DFT results

Compound  System  Method  Remark  O 1s binding energy shift in the initial-state approximation, relative to the O mean in the pristine film [eV]  Initial-state O 1s core-level binding energy shift relative to the same atom in the defect-free structure [eV]
reduced-density amorphous InGaZnO$_4$ (ρ = 5.53 g cm⁻³)  O atom (bonded to 1 Ga and 2 Zn; 2.94 Å from the defect) at an O vacancy holding one H (charge -1; as H on metal; the missing O was bonded to 2 In and 1 Ga; nearest metals Ga at 2.0 Å, In at 2.6 Å, In at 2.9 Å, Ga at 2.9 Å and Zn at 3.3 Å)  r²SCAN  not checked against measurements; a learned potential made the glass; metals trap two of the electrons, and in HSE06 such forms are almost never as stable as charge +1; without the cell's charged background, about 0.2 eV higher per unit of positive charge; with the core hole its sign may differ  -0.39  -0.28